Crystal & Space group & Functional & Result & lab value \\
\hline
SrPd2Zn2 & I4/mmm & r2SCAN & D$_{calc}$ 7.27 g cm⁻³; E$_{hull}$ (compound itself excluded from the hull) 16 meV per atom; E$_{coh}$ 3.18 eV per atom; total density of states (TDOS) at E$_F$ 0.33 per eV per atom & - \\
In$_4$Ti$_8$BN$_3$ & P$\bar{3}$m1 & r2SCAN & D$_{calc}$ 6.27 g cm⁻³; E$_{hull}$ (compound itself excluded from the hull) 37 meV per atom; E$_{coh}$ 5.24 eV per atom; total density of states (TDOS) at E$_F$ 0.58 per eV per atom & - \\
lacunar spinel V$_4$GaSe$_8$ & F$\bar{4}$3m & r2SCAN & D$_{calc}$ 5.66 g cm⁻³; E$_{hull}$ (compound itself excluded from the hull) 1 meV per atom; E$_{coh}$ 4.13 eV per atom; total density of states (TDOS) at E$_F$ 0.06 per eV per atom & - \\
Sc$_4$C$_2$S & R$\bar{3}$m & r2SCAN & D$_{calc}$ 3.40 g cm⁻³; E$_{hull}$ (compound itself excluded from the hull) 9 meV per atom; E$_{coh}$ 6.03 eV per atom; total density of states (TDOS) at E$_F$ 0.23 per eV per atom & - \\
InCdNa$_2$ & F$\bar{4}$3m & r2SCAN & D$_{calc}$ 4.72 g cm⁻³; E$_{hull}$ (compound itself excluded from the hull) 1 meV per atom; E$_{coh}$ 1.60 eV per atom; total density of states (TDOS) at E$_F$ 0.35 per eV per atom & - \\
In$_4$Se$_3$ & Pnnm & r2SCAN+rVV10 & D$_{calc}$ 5.95 g cm⁻³; E$_{hull}$ (compound itself excluded from the hull) 8 meV per atom; E$_{coh}$ 3.21 eV per atom & - \\
monoclinic IrBaO$_3$ & C2/m & r2SCAN & D$_{calc}$ 8.93 g cm⁻³; E$_{hull}$ (compound itself excluded from the hull) 11 meV per atom; E$_{coh}$ 5.33 eV per atom; total density of states (TDOS) at E$_F$ 0.31 per eV per atom & IrBaO3 (9R, C2/m): density 8.84 g/cm³ (crystallographic density) \\
Ag$_2$GeTeS$_2$ & Cmc2$_1$ & r2SCAN+rVV10 & D$_{calc}$ 5.36 g cm⁻³; E$_{hull}$ (compound itself excluded from the hull) 46 meV per atom; E$_{coh}$ 3.37 eV per atom & - \\